First-principles data

BeZnCd2Se4 (space group P-42m) was studied in DFT (r2SCAN) (remark: doubtful: the cell and its end members may not have kept one structure), where its mixing enthalpy with respect to P-43m BeZn3Se4 and P-43m BeCd3Se4 equals 12.67 meV/atom.